According to r²SCAN, DyIrGe (#62) has a K0 of 148 GPa.
According to HSE06, AlGeTe (#166) has a calculated Eg of 1.3 eV.
At the r²SCAN level, Ir2AgGa (P4/mmm) shows a signed spin polarisation of the current (majority +, minority −) of 0.00 %, a smallest unscreened plasma frequency for any polarisation direction of 5.03 eV, a largest plasma energy ħω_p along any direction of 7.20 eV, a resistivity × mean free path (ρλ) of 8.1 10⁻¹⁶ Ω m², a resistivity × electron MFP, best axis of 6.8 10⁻¹⁶ Ω m² and a ρ0λ along the worst transport axis of 13.5 10⁻¹⁶ Ω m².
At the HSE06 level, Cd3Br2 (#70) shows a calculated Eg of 1.4 eV.
According to r²SCAN, Ti2ON (#123) has a shear modulus of 146 GPa and a Young modulus of 367 GPa.
According to r²SCAN, CdGa4As4S (#8) has a formation energy of -0.5 eV/atom.
At the spin-polarised G0W0 from r²SCAN+U level, CuCr2O4 (#141) (start: r²SCAN+U) shows an energy of the lowest unoccupied d state above the CBM (G0W0 from r2SCAN+U) of 0.00 eV.
According to HSE06+D3, MoTeSe (#164) has a calculated minimum direct band gap of 1.81 eV, a ρ_calc of 8.04 g/cc and an energy relative to competing phases of 29 meV per atom.